DFT results

In$_{8}$AsP$_{2}$Sb$_{5}$ in Cm
functional: PET-MAD-S 1.6+D3(BJ) (machine-learned potential)
polycrystalline shear modulus in the Voigt-Reuss-Hill approximation: 22.05 GPa
aggregate Young's modulus Y (VRH): 57.71 GPa
highest phonon frequency at q = 0 for the cell used in the calculation: 302.7 cm^-1
energy of mixing ΔE$_{mix}$ (reference states: In$_{8}$P$_{3}$Sb$_{5}$ and In$_{8}$As$_{3}$Sb$_{5}$, both in space group Cm): -0.069 meV/atom
Poisson's ratio (Voigt–Reuss–Hill average): 0.309
estimated Vickers hardness (empirical correlation): 3.329 GPa

Pu$_{4}$Se$_{3}$S in Pm$\bar{3}$m
functional: MACE-MPA-0 (machine-learned potential)
polycrystalline shear modulus in the Voigt-Reuss-Hill approximation: 41.15 GPa
aggregate Young's modulus Y (VRH): 102.3 GPa
highest phonon frequency at q = 0 for the cell used in the calculation: 192.6 cm^-1
energy of mixing ΔE$_{mix}$ (reference states: PuSe and PuS, both in space group Fm$\bar{3}$m): 20.15 meV/atom
Poisson's ratio (Voigt–Reuss–Hill average): 0.243
polycrystalline longitudinal sound velocity: 3.391 km s⁻¹

Sc3SnO in P4/mbm
functional: SevenNet-l3i5 (machine-learned potential)
remark: doubtful
polycrystalline shear modulus in the Voigt-Reuss-Hill approximation: 52.93 GPa
aggregate Young's modulus Y (VRH): 129.0 GPa
C$_{11}$: 156.1 GPa
C$_{12}$: 36.61 GPa
C$_{44}$: 48.81 GPa
Poisson's ratio (Voigt–Reuss–Hill average): 0.219

TaAuZn2 in Cmmm
functional: SevenNet-0 (machine-learned potential)
polycrystalline shear modulus in the Voigt-Reuss-Hill approximation: 17.42 GPa
aggregate Young's modulus Y (VRH): 50.56 GPa
Poisson's ratio (Voigt–Reuss–Hill average): 0.451
polycrystalline longitudinal sound velocity: 3.860 km s⁻¹
polycrystalline transverse sound velocity: 1.151 km s⁻¹
θ$_{D}$^el: 154.8 K

Mg$_{4}$NiRhCo$_{2}$Sb$_{4}$ in I222
functional: MACE-MPA-0 (machine-learned potential)
polycrystalline shear modulus in the Voigt-Reuss-Hill approximation: 24.56 GPa
aggregate Young's modulus Y (VRH): 65.82 GPa
highest phonon frequency at q = 0 for the cell used in the calculation: 245.2 cm^-1
energy of mixing ΔE$_{mix}$ (reference states: Mg$_{2}$RhCoSb$_{2}$ and Mg$_{2}$NiCoSb$_{2}$, both in space group Ibam): 7.039 meV/atom
Poisson's ratio (Voigt–Reuss–Hill average): 0.340
polycrystalline longitudinal sound velocity: 3.996 km s⁻¹

Hg$_{2}$Ge$_{2}$P$_{3}$As in C2
functional: r2SCAN
polycrystalline shear modulus in the Voigt-Reuss-Hill approximation: 36.96 GPa
aggregate Young's modulus Y (VRH): 94.48 GPa
Poisson's ratio (Voigt–Reuss–Hill average): 0.278
polycrystalline longitudinal sound velocity: 4.340 km s⁻¹
polycrystalline transverse sound velocity: 2.407 km s⁻¹
θ$_{D}$^el: 279.7 K

Y5Ag in P4/mmm
functional: PET-MAD-S 1.6 (machine-learned potential)
polycrystalline shear modulus in the Voigt-Reuss-Hill approximation: 20.40 GPa
aggregate Young's modulus Y (VRH): 52.74 GPa
C$_{11}$: 68.97 GPa
C$_{12}$: 25.24 GPa
C$_{13}$: 32.84 GPa
C$_{33}$: 61.69 GPa

Ni$_{6}$In$_{2}$SnSb in P$\bar{6}$m2
functional: PET-OMat-S (machine-learned potential)
polycrystalline shear modulus in the Voigt-Reuss-Hill approximation: 46.26 GPa
aggregate Young's modulus Y (VRH): 123.2 GPa
C$_{11}$: 198.5 GPa
C$_{12}$: 130.3 GPa
C$_{13}$: 57.78 GPa
C$_{33}$: 215.9 GPa

full-Heusler Ba$_{2}$AuSb
functional: PET-OMat-S (machine-learned potential)
polycrystalline shear modulus in the Voigt-Reuss-Hill approximation: 15.09 GPa
aggregate Young's modulus Y (VRH): 38.77 GPa
Poisson's ratio (Voigt–Reuss–Hill average): 0.285
polycrystalline longitudinal sound velocity: 2.716 km s⁻¹
polycrystalline transverse sound velocity: 1.490 km s⁻¹
θ$_{D}$^el: 149.4 K

Mg$_{8}$NiPd$_{5}$Cu$_{2}$ in P2/m
functional: MACE-MPA-0 (machine-learned potential)
polycrystalline shear modulus in the Voigt-Reuss-Hill approximation: 31.27 GPa
aggregate Young's modulus Y (VRH): 83.04 GPa
highest phonon frequency at q = 0 for the cell used in the calculation: 278.5 cm^-1
energy of mixing ΔE$_{mix}$ (reference states: Mg$_{4}$Pd$_{3}$Cu and Mg$_{4}$Ni$_{3}$Cu, both in space group R$\bar{3}$m): 2.995 meV/atom
Poisson's ratio (Voigt–Reuss–Hill average): 0.328
polycrystalline longitudinal sound velocity: 4.510 km s⁻¹

Ba3Ag4In2 in C2/m
functional: PET-MAD-S 1.6 (machine-learned potential)
polycrystalline shear modulus in the Voigt-Reuss-Hill approximation: 14.45 GPa
aggregate Young's modulus Y (VRH): 38.13 GPa
highest phonon frequency at q = 0 for the cell used in the calculation: 135.8 cm^-1
Poisson's ratio (Voigt–Reuss–Hill average): 0.319
polycrystalline longitudinal sound velocity: 2.890 km s⁻¹
polycrystalline transverse sound velocity: 1.490 km s⁻¹

Hf$_{5}$ZrSi$_{3}$ in Amm2
functional: PET-MAD-S 1.6 (machine-learned potential)
polycrystalline shear modulus in the Voigt-Reuss-Hill approximation: 73.89 GPa
aggregate Young's modulus Y (VRH): 185.4 GPa
highest phonon frequency at q = 0 for the cell used in the calculation: 424.2 cm^-1
energy of mixing ΔE$_{mix}$ (reference states: Hf$_{2}$Si and Zr$_{2}$Si, both in space group P$\bar{6}$2m): -14.49 meV/atom
Poisson's ratio (Voigt–Reuss–Hill average): 0.255
polycrystalline longitudinal sound velocity: 4.650 km s⁻¹